When P replacing Al at the coincidence heterointerface of NiAl(110) and the Si-terminated (111) face of 3C-SiC (one solute atom per 1.16 nm², matched at 10:14 surface cells, rotated by 10.9°, SiC strained by 1.4% and -0.6%) is calculated with r²SCAN (remark: this method missed its lab check; an idealized interface, with no sites tried inside the SiC; includes a transfer of charge that parted faces wouldn't have), the ΔW_sep per solute atom (Rice-Wang), solute on the SiC fracture surface, negative for embrittlement is 0.64 eV and the change in work of separation per unit area, solute on the SiC fracture surface is 0.09 J/m2. We ran scalar-relativistic Hartree-Fock on a pair of neutral Mo and Bi atoms in vacuum (lowest electronic state found, head-on collision, by centre-of-mass energy) (remark: not checked against measurements; lacks spin-orbit coupling, which matters here) and found that its closest-approach distance at 3 eV is 2.204 Å, its closest-approach distance at 10 eV is 1.916 Å, its closest-approach distance at 30 eV is 1.620 Å and its closest-approach distance at 100 eV is 1.292 Å. We ran PBEsol (partly with r²SCAN force constants) + T-matrix and Boltzmann transport on silver replacing silicon in beta-CSi (neutral, 3 unpaired electrons, 1e20 defects/cm³) (remark: the same calculation in r2SCAN missed its lab check; leaves out scattering by the defect's spin or reorientation; from a small supercell, whose images affect the defect strongly) and found that its mean phonon relaxation rate due to defect scattering at 2 THz is 1.5 ns⁻¹, its mean phonon relaxation rate due to defect scattering at 3 THz is 39 ns⁻¹, its mean phonon relaxation rate due to defect scattering at 4 THz is 490 ns⁻¹, its mean phonon relaxation rate due to defect scattering at 6 THz is 49 ns⁻¹, its mean phonon relaxation rate due to defect scattering at 8 THz is 81 ns⁻¹ and its mean phonon relaxation rate due to defect scattering at 12 THz is 110 ns⁻¹. We ran r²SCAN on the 96 O atoms in amorphous InGaZnO4 quenched at 3 K/ps (defect-free, quenched sample 3) (remark: not checked against measurements; a learned potential made the glass) and found that its site-averaged initial-state O 1s core-electron binding energy (CEBE) shift in the 1 In + 1 Ga + 2 Zn coordination environment (13 sites, zero at the mean of all O) is 0.13 eV and its mean initial-state ΔEB(O 1s) for the 3 sites with 1 In + 3 Zn coordination (zero at the mean of all O sites) is -0.28 eV. We ran scalar-relativistic r²SCAN on a pair of neutral Ti and Pb atoms in vacuum (lowest electronic state found, head-on collision, by centre-of-mass energy) (remark: not checked against measurements) and found that its closest-approach distance at 300 eV is 0.894 Å, its closest-approach distance at 1000 eV is 0.652 Å and its closest-approach distance at 3000 eV is 0.4638 Å. When gaseous Rh(Me-amd)(C2H4)2 (name: (N,N'-dimethylacetamidinato)bis(ethylene)rhodium) is calculated with ωB97X-D3(BJ), the center-to-ligand Rh-N separation is 2.073 Å, the center-to-ligand Rh-C separation is 2.112 Å, the C2H4-Rh-C2H4 angle is 97 degrees, the smallest C2H4-Rh-N angle is 99 degrees, the largest C2H4-Rh-N angle is 164 degrees and the bond angle ∠(N–Rh–N) is 64 degrees. When (111)-oriented polar orthorhombic Hf0.5Zr0.5O2 (space group Pca2_1) between short-circuited (0001)-oriented ruthenium electrodes (6 cation planes thick, ordered alloy, hcp Ru strained to fit the film, abrupt single-domain model, polarization counted from cubic fluorite, with Y in place of all the outermost cations and 1/2 O removed for each outermost cation at its top interface, polarized away from the top interface, at the interface that the polarization points away from) is calculated with r²SCAN+rVV10 (remark: not checked against measurements; the film reconstructed here), the interlayer spacing between the last cation layer of the film and the first electrode layer is 2.92 Å, the corrugation of the electrode plane nearest the film is 0.24 Å, the Bader charge per unit area of the electrode half nearer the interface is 0.38 e/nm², the ⟨q_Bader⟩ of the film's outermost O atoms is -1.24 e and the maximum height of the film's O atoms above its outermost cation plane is 1.36 Å. We ran HSE06 on W at the S position paired with a vacancy of S across the layer in a free-standing 2H-WS2 monolayer (remark: not checked against measurements) and found that its association energy (neutral pair from neutral constituents, energy cost of separating the pair) is 0.13 eV. When the gas-phase reaction InH2(tBu) → InH2 + tBu is calculated with a collision-limit estimate on ωB97M-V//PBE0-D3(BJ) (remark: not checked against measurements), the upper limit of log10 k∞ (k∞ in s⁻¹) at 200 °C is -5.6, the upper limit of log10 k∞ (k∞ in s⁻¹) at 300 °C is -1.5 and the upper limit of log10 k∞ (k∞ in s⁻¹) at 400 °C is 1.4. When an O vacancy (charge +1; the missing O was bonded to 2 Ga and 2 Zn; nearest metals Ga at 1.8 Å, Zn at 2.0 Å, Zn at 2.2 Å, Ga at 2.3 Å and Ga at 3.2 Å) in amorphous gallium zinc oxide with an atomic Ga:Zn ratio of 5:1 is calculated with r²SCAN (remark: not checked against measurements; a learned potential made the glass; this form is never the stable one in HSE06), the square root of the second central moment of the full EPR spectrum due to In, Ga and H hyperfine interactions is 102.4 mT, the RMS field spread σB of the whole In, Ga and H EPR hyperfine pattern about its center of gravity (largest single-nucleus contribution excluded) is 6.1 mT and the fractional spin participation ratio in a supercell of approximately 170 atoms is 0.036. When Ta3B2 in P4/mbm is calculated with r²SCAN + spin-orbit coupling (remark: not checked against measurements), the (ρ₀λ)_a, constant mean free path is 18.8 ×10⁻¹⁶ Ω m², the product of bulk resistivity and electron mean free path for current along c, with constant mean free path is 11.5 ×10⁻¹⁶ Ω m² and the ρλ averaged over directions at constant λ is 15.5 ×10⁻¹⁶ Ω m². When a Ga atom (bonded to 4 O; 2.38 Å from the defect) at an O vacancy (charge 0; the missing O was bonded to 3 Ga; nearest metals Ga at 1.6 Å, Ga at 1.6 Å, Ga at 2.4 Å, Ga at 3.2 Å and Zn at 3.4 Å) in amorphous multicomponent oxide with In, Ga and Zn cations in a mole ratio of 1:2:1 is calculated with r²SCAN (remark: not checked against measurements; a learned potential made the glass; with the core hole its sign may differ), the initial-state Ga 1s core-level binding energy shift relative to the Ga average in the defect-free film is 0.69 eV and the Ga 1s binding energy shift in the initial-state approximation, relative to the same atom without the defect is 0.31 eV. When the reaction HfCl4 → HfCl3* + Cl* at a full inhibitor layer of bis(dimethylamino)dimethylsilane (bound by SiMe2(NMe2)2 → SiC4H12N* + C2H6N*; 1.3 per nm²), less one molecule per cell, on clean W(110) surface (1.48 nm² cell, gas at 10 Pa) is calculated with transition-state theory on rev-vdW-DF2//r²SCAN+rVV10 (remark: not checked against measurements; the product can fall back, so it assumes a further step that takes 1 s; with estimated vibrations), the log₁₀ of the net reaction rate per surface site (s⁻¹) at 150 °C, side reactions ignored is -1.0, the log₁₀ of the net reaction rate per surface site (s⁻¹) at 250 °C, side reactions ignored is -0.8 and the log₁₀ of the net reaction rate per surface site (s⁻¹) at 350 °C, side reactions ignored is -0.5. When an O atom (bonded to 2 Hf at 2.04 to 2.05 Å and 1 La at 2.29 Å; bonded to the added La; 2.0 Å into the monoclinic HfO2 from the interface) at an O vacancy with 2 La in place of 2 Hf beside it (charge -1; spin moment 1 μB; 0.9 Å into the monoclinic HfO2 from the interface) in a stack of interface model of monoclinic HfO2(001) on a-SiO2 is calculated with PBEsol ΔSCF on HSE06 geometries (remark: atoms' shifts narrowly missed their lab check; one small model of the interface; the mean of any spin-split line; includes a wider rearrangement of the stack), the defect-induced shift in the O 1s binding energy of the same atom is -0.41 eV. We ran RPBE//rev-vdW-DF2 on atomic O adsorbed on Ru(0001) precovered with 2.0 tmm per nm² (1.02 nm² cell, tmm: trimethylenemethane) (remark: the same calculation in rev-vdW-DF2 missed its lab check on clean surfaces) and found that its ΔEf [H2O(g)/H2(g) reference] is -0.08 eV and its ΔΔE_ads vs. clean surface (positive = weaker binding) is 0.10 eV. We ran optB88-vdW//rev-vdW-DF2 on the NiSi(010) surface step CH2OH(ad) → CHOH(ad) + H(ad) (Ni/Si-terminated, cell edges b < a < c) (remark: the same calculation in rev-vdW-DF2 missed its lab check) and found that its Ea from the adsorbed reactant is 1.25 eV. When the gas-phase ion-pair formation e⁻ + PMe3 → PMe2⁺ + CH3⁻ + e⁻ is calculated with B2GP-PLYP-D3(BJ)//ωB97X-D3(BJ) (remark: not checked against measurements), the thermochemical threshold at 0 K is 10.98 eV. We ran transition-state theory on r²SCAN+rVV10 on the reaction H* + H* → H2(g) (recombinative desorption) at the two atoms of one dimer (Ge-H and Ge-H) on H-covered Si(001)-2×1, with its top two layers of Ge (2.36 nm² cell) (remark: this method missed its lab check on barriers; a higher saddle may lie on the way; a lower path may exist; other bonds change too; the surface rearranged as it relaxed) and found that its decadic logarithm of the kinetic constant for passing over the barrier, k in s⁻¹, at 400 °C is -2.6, its decadic logarithm of the kinetic constant for passing over the barrier, k in s⁻¹, at 600 °C is 1.1, its decadic logarithm of the kinetic constant for passing over the barrier, k in s⁻¹, at 800 °C is 3.5 and its decadic logarithm of the kinetic constant for passing over the barrier, k in s⁻¹, at 1000 °C is 5.1. When the reaction Zr* + F* + Hacac(g) → Zr(acac)* + HF(g) at a top Zr atom (originally bonded to already come out onto the surface, 6.4 Å from its site, and has 6 F) on fluorinated (-111) facet of m-ZrO2 carrying 18.0 F per square nanometre (in a rebuilt form of the surface, 1.33 nm² cell) is calculated with RPBE//r²SCAN+rVV10 (remark: not checked against measurements; includes a rearrangement of the surface; the surface has many rebuilt forms, and lower ones may exist; the surface is metastable, as it has a lower form), the ligand uptake energy (negative = exothermic) is 0.51 eV. When carbon replacing oxygen neighboring the hydrogen interstitial in m-HfO2 (charge 0, spin 1/2, on the O site with 3 Hf at a mean 2.08 Å, about C1 symmetry, nucleus: O with 4 Hf at 2.12 to 2.25 Å, 2.62 Å from the atom with the most spin) is calculated with PBEsol on HSE06 geometries (remark: this charge is never the stable one), the ¹⁷O isotropic hyperfine coupling constant is -6.02 MHz, the uniaxial hyperfine constant b of the oxygen-17 nucleus (A∥ = a + 2b) is -4.23 MHz, the ¹⁷O CQ is -0.67 MHz and the net spin within the atom's Voronoi cell is 0.026 electrons. When a Cl atom (in Cl3HOTa; bonded to Ta; Cl-Ta 2.26 Å) of the adsorbed product of the step O-TaCl4* + H2O → O-TaCl3(OH)* + HCl (earlier: TaCl5 binds at O-H and loses Cl as HCl) on α-cristobalite SiO2(101) surface with 4.9 single silanol groups per nm² (coverage 0.61 per nm²) is calculated with HSE06 ΔSCF on r²SCAN+rVV10 geometries (remark: its lab check passed, but had no case like this; the product may have lower forms), the Cl 2p3/2 core-electron binding energy (CEBE) from the adsorbate-free substrate's vacuum level on a scale anchored to one measured line is 205.56 eV. We ran PBE0-D3(BJ)//ωB97X-D3(BJ) on the gas-phase adduct of NbI5 with CH3OH preceding protonolysis to Nb(CH3O)I4 and HI (singlet) (remark: not checked against measurements) and found that its ΔH_298 with respect to the isolated reactants is -62.2 kJ/mol. When gas-phase GeF2Cl fragmenting into GeFCl and atomic fluorine is calculated with CCSD(T)//ωB97X-D3(BJ) (remark: not checked against measurements), the bond dissociation energy at 0 K is 3.05 eV. We ran r²SCAN+rVV10 on the band of the Si-Si stretch of SiH3 bonded to Si (mixed with the motion of the slab's own bonds; one mode per cell) at the reacting site before the step SiH3* → SiH* + H2(g) (at two bonded surface atoms (Si-SiH3 and Si-H)) on Si(110) surface with all other sites capped by H (1.3 nm² cell) (remark: less sure, as it couples to atoms that were held) and found that its harmonic wavenumber is 451 cm^-1 and its harmonic frequency of the deuterated isotopologue (D replacing H) is 445 cm^-1. We ran r²SCAN+rVV10 on InSe monolayer, free-standing, with one top-side Se point vacancy and one Pd atom (where it lands from above) (remark: this method missed its lab check) and found that its signed height from the midplane of the layer, positive above is 2.90 Å. When TS2 (Ti(OH)3-OTi(OH)3 + NH3, Ti–O cleavage, TiO2 cluster model, aq.) (3 further explicit waters, etchant at 1 mol/L, a path on which the metal first binds the new group; at this point: H transfer) is calculated with ωB97M-V/SMD//B3LYP-D4, the Ti(central)–O(leaving) Wiberg index is 0.70, the q_IAO(central Ti) is 1.52 e and the IAO-derived partial atomic charge on the O being displaced is -0.81 e. When Al/Sc-terminated Al3Sc(111) with adsorbed cyclo-CH2CH2CH2CH2CH is calculated with rev-vdW-DF2, the q_Bader(ads) is -0.74 e, the ΔΦ_ads at an area of 1.16 nm² per adsorbate is -0.50 eV and the largest harmonic frequency of the adsorbed species is 3003 cm^-1. We ran r²SCAN-D4//ωB97X-D3(BJ) on the gas-phase dissociative ionization e⁻ + Rh(allyl)(CO)3 → Rh(allyl)(CO)2 + CO⁺ + 2 e⁻ (remark: not checked against measurements) and found that its thermochemical threshold at 0 K is 14.46 eV. We ran rev-vdW-DF2 on r²SCAN+rVV10 geometries on one Fe atom on substrate-free monolayer 1H-MoSe2 with an isolated O_Se point defect in the top Se sublayer (remark: not checked against measurements; assumes that the spin changes freely) and found that its energy barrier for penetration through the sheet from above, measured from the landing site is 0.83 eV and its out-of-plane diffusion barrier across the sheet from the bottom side, from the landing site is 0.91 eV. When the gas-phase reaction B(NEtMe)3 + H2O → B(NEtMe)2(OH) + HNEtMe is calculated with transition-state theory on ωB97M-V//PBE0-D3(BJ) (remark: not checked against measurements; the barrier from the reactants' complex may be much higher), the log10 of the pseudo-first-order rate constant in s⁻¹ at 100 Pa of co-reactant and 200 °C is -8.7, the log10 of the pseudo-first-order rate constant in s⁻¹ at 100 Pa of co-reactant and 300 °C is -6.8 and the log10 of the pseudo-first-order rate constant in s⁻¹ at 100 Pa of co-reactant and 400 °C is -5.4. When In-site B impurity at the Lomer edge dislocation with P core in InP in F-43m, cubic (Burgers vector 1/2⟨110⟩, line along ⟨110⟩, glide plane (001), core structure: 5/7 ring, one defect per 16.7 Å of line) is calculated with HSE06 on r²SCAN geometries (remark: not checked against measurements; the crystal between the cell's cores is strongly sheared), the stable q (core site, EF − EV = Eg/2) is 0.00 e and the lowest-formation-energy charge state in the bulk crystal, EF at midgap is 0.00 e. We ran HISS on an interstitial O2 molecule in amorphous In-Ga-Zn oxide (In:Ga:Zn = 4:2:3) (remark: a learned potential made the glass; not checked against measurements, and a related check on crystals missed) and found that its standard deviation over sites beside voids of the effective correlation energy U is 0.23 eV.